1. Au5Al (Cmmm, No. 65): MACE-MPA-0 (machine-learned potential) K0 127 GPa